Simulation summary

According to rev-vdW-DF2, RhCl(PF3)2 adsorbed on Cl-precovered Rh(111) with 2.5 Cl atoms per nm² (A = 1.57 nm²) (remark: it may split as it lands) has a shortest bond from adsorbate Rh to surface Rh of 2.58 Å, a shortest interfacial Cl–Rh bond, adsorbate Cl to surface Rh of 2.35 Å, an intramolecular Rh–Cl bond length of the adsorbed species of 2.50 Å, a longest Rh–P bond in the adsorbed species of 2.19 Å and a longest F–P bond in the adsorbed species of 1.59 Å.